Calculated properties

With HSE06 hybrid DFT, we obtain for Cr₂VTiN₄ (Pmm2, no. 25) (remark: doubtful) a calculated band gap of 0.00 eV.
Calculations on TcLi₂F₆ (P3̄m1, no. 164) with WC yield a calculated band gap of 0.00 eV.
Experimentally, unstrained PbO2 (β, P42/mnm) has an optical gap of 1.7 eV. Calculations on pyrite-type PbO₂ (Pa3̄, no. 205) (+4.5% axial strain along [001] at fixed cross-section) with DFT-LDA yield a calculated band gap of 0.00 eV.
Calculations on BiKBaTe₃ (P2₁/m, no. 11) with HSE06 hybrid DFT yield a calculated band gap of 1.95 eV.
Calculations on Sc₂BaS₄O₁₂ (P1̄, no. 2) with HSE06 hybrid DFT yield a calculated band gap of 5.21 eV.
With HSE06 hybrid DFT, we obtain for CdMg3Se2Te2 (R3m) (at 2 GPa) a calculated band gap of 2.24 eV.
With HSE06 hybrid DFT, we obtain for Li₂HAsS₄ (P1, no. 1) (constrained to the Li₂HPS₄ lattice) a calculated band gap of 3.17 eV.
Calculations on Zr₃NbSe₅Te₃ (P3m1, no. 156) with DFT (PBEsol) yield a calculated band gap of 0.00 eV.
With vdW-DF3-opt1, we obtain for NiCa₂N₂ (C2/m, no. 12) (uniaxial strain ε = +1% along [010]) a calculated band gap of 0.00 eV.
Calculations on PbHg₃Te₄ (P4̄3m, no. 215) with MN12-SX yield a calculated band gap of 0.40 eV.
Calculations on CBrF3 (Cmc21) with rev-vdW-DF2 yield a calculated band gap of 4.67 eV.
With HSE06 hybrid DFT, we obtain for Fe2NiPd (P4/nmm) a calculated band gap of 0.00 eV.
With EV93, we obtain for Sb4SSe5 (C2/m) a calculated band gap of 0.00 eV.
With optB88-vdW, we obtain for Lu₂YFr₃S₆ (C2/m, no. 12) a calculated band gap of 2.06 eV.
Calculations on Rh4CoSi2 (R-3m) (spins parallel) with HSE06 hybrid DFT yield a calculated band gap of 0.00 eV.
With PBEsol+D3, we obtain for Al₃In₃P₄As₂ (P3m1, no. 156) ((0001)-plane biaxial strain: +3%) a calculated band gap of 0.78 eV.
When unstrained NbCuO3 (C2/m) is measured, the band gap is 2.0 eV (approximate value). Calculations on NbCuO₃ (C2/m, no. 12) (+4.5% axial strain along [100] at fixed cross-section) with DD-r2SCANH yield a calculated band gap of 2.52 eV.
With HSE06 hybrid DFT, we obtain for CrLiCs₂H₆ (P3̄m1, no. 164) (constrained to the Rb₂LiCrH₆ lattice) a calculated band gap of 4.84 eV.
Calculations on Al₃Ga₄P₆As (R3m, no. 160) ((101̄0)-plane biaxial strain: +1%) with revTPSS yield a calculated band gap of 1.25 eV.
With HSE06 hybrid DFT, we obtain for Al₄CuRh₃ (P4/mmm, no. 123) a calculated band gap of 0.00 eV.
Calculations on TiSn₂S₆ (P3̄1m, no. 162) with r2SCAN meta-GGA yield a calculated band gap of 0.34 eV.
Calculations on HfZrSr₂O₆ (Fm3̄m, no. 225) (constrained to the Sr₂ZrTiO₆ lattice) with mTASK yield a calculated band gap of 5.28 eV.
Calculations on C₂H₉N₁₁O₈ (C2/c, no. 15) (at a pressure of 1 GPa) with r2SCAN+rVV10 yield a calculated band gap of 3.17 eV.
Calculations on HfTiN₂ (R3̄m, no. 166) (at a pressure of 2 GPa) with r2SCAN meta-GGA yield a calculated band gap of 0.00 eV.